Simulation summary

clean anatase TiO2(101), surface Ti atom (bonded to 5 O, and to Cl of the adsorbate; 0.8 Å below the adsorbate-free surface's top heavy atom) beside intact adsorbed Cl2, surface coverage 0.86 nm⁻² by r²SCAN ΔSCF on r²SCAN+rVV10 geometries (remark: its lab check passed, but had no case like this; less sure for a transition metal in a compound) => core-level Ti 2p3/2 binding-energy shift (relative to the substrate's own line) -0.11 eV, initial-state part of the Ti 2p3/2 shift (relative to the substrate's own line) -0.33 eV, final-state (screening) part of the Ti 2p3/2 shift (relative to the substrate's own line) 0.22 eV
bare TiN(100), surface Ti atom (bonded to 5 N, and to N of the adsorbate; 0.1 Å below the adsorbate-free surface's top heavy atom) beside intact adsorbed HNEtMe, coverage 0.86 per nm² by r²SCAN ΔSCF on r²SCAN+rVV10 geometries (remark: its lab check passed, but had no case like this) => core-level Ti 2p3/2 binding-energy shift (relative to the substrate's own line) 0.17 eV, initial-state part of the Ti 2p3/2 shift (relative to the substrate's own line) 0.26 eV, final-state (screening) part of the Ti 2p3/2 shift (relative to the substrate's own line) -0.09 eV
clean C54-TiSi2(001), surface Ti atom (bonded to 8 Si, and to O and C of the adsorbate; level with the adsorbate-free surface's top heavy atom) beside intact adsorbed Mo(CO)6, surface coverage 0.64 nm⁻² by RPBE ΔSCF on r²SCAN+rVV10 geometries (remark: its lab check passed, but had no case like this; the thin slab distorts; the surface is metastable, as it has a lower form; at best metastable, as a reacted form is lower) => core-level Ti 2p3/2 binding-energy shift (relative to the substrate's own line) 0.51 eV